Simulation summary

aluminium sulfide [No. 12], (100) slab, 14.9 Å film by TM -> calculated E_gap 1.89 eV [observed: bulk Al2S3 (α, P61): band gap 4.1 eV (300 K)]
Pb3CdSeTe3 [No. 8], (010) slab, 4.4 Å film by SevenNet-l3i5 (machine-learned potential) -> surface energy σ 0.11 J m⁻²
Mn4AlSnC2 [No. 187], neutral missing Al atom, 32-atom cell by PBEsol+DMFT (remark: not the ground state) -> maximum dynamically screened moment of a d shell in the paramagnetic state 1.916 μ_B, largest instantaneous d-electron local moment 2.620 μ_B
Pd3NiSe8 [No. 12] by rVV10 -> mean density of states in a window of roughly ±0.4 eV centred on E_F 0.452 states/eV per atom
Ti3N [No. 182], neutral Ar interstitial, 24-atom cell by HSE06 hybrid DFT (remark: doubtful: the average over energy may be far from the value at the Fermi level itself, and can even change the other way) -> mean density of states in a window of roughly ±0.4 eV centred on E_F 0.407 states/eV per atom
RbLiBr2 [No. 71] by vdW-DF3-opt2 (remark: doubtful: it includes the strain energy of another functional's geometry) -> ΔH_f -1.89 eV atom⁻¹
BaMgAu [No. 189] by r2SCAN meta-GGA -> cell volume per atom 29.5 Å³/atom
SrCu2Sn [No. 166], (11-20) slab, 8.9 Å film by r2SCAN meta-GGA -> surface energy σ 0.89 J m⁻²
PrCd2, (10-10) film, about 9 Å thick, with Pb for the outermost Cd by r2SCAN meta-GGA -> E_vac − E_F 4.31 eV
BaPd2Cu3 [P6/mmm], neutral Ba interstitial, 36-atom cell by r2SCAN+SOC -> mean density of states in a window of roughly ±0.4 eV centred on E_F 0.308 states/eV per atom
Au2Cu4Sn5Bi [No. 156], neutral missing Au atom (site 1 of 2), 36-atom cell, from the pure elements by DFT (PBEsol) -> E_f 1.03 eV
Hf2CrSi2 [No. 127], (100) slab, 9.6 Å film by r2SCAN meta-GGA -> magnetic moment 0.51 μ_B/atom
CsSnF2Br [Cm] by DFT (PBEsol) -> cell length a 7.022 Å, lattice parameter b 7.132 Å, lattice parameter c 6.021 Å, ρ 4.130 g/cm3, average nearest-neighbor distance 2.410 Å, conventional unit cell angle β 99.83 degrees
CaMg3 [No. 194], (0001) slab, 10.6 Å film by PET-MAD-S 1.6 (machine-learned potential) -> surface energy σ 0.64 J m⁻²
Mg2Zn2SeTe3 [No. 6], Bi substitutional on Se, 1 in 4 by PET-OMAD-S (machine-learned potential) -> substitution energy 2.01 eV
Sr2ZnAsBi [No. 11], neutral Zn-on-Sr antisite (3-fold site), 30-atom cell, from the pure elements by r2SCAN meta-GGA -> E_f 2.59 eV